| Compound | Symmetry | Method | Lowest optical-branch frequency at the BZ center (negative for an imaginary mode) [cm⁻¹] |
|---|---|---|---|
| cubic RbKS | F4̄3m | r2SCAN | 106.6 |